Simulation summary

compound, space group, case, method, specific surface energy [J/m²]
VWPd₄, P4/mmm, "(101) slab, 10.6 Å thick layer", PBEsol, 2.43